Within r2SCAN, interstitial C in monoclinic HfO2 in P21/c (charge +4, atom: Hf with 7 O at 2.06 to 2.27 Å and 1 C at 2.66 Å, 2.7 Å from the defect) is found to have a ground-state q_Bader(Hf) of 2.64 e and a Hf Bader charge variation ΔQ with respect to the perfect lattice of -0.01 e.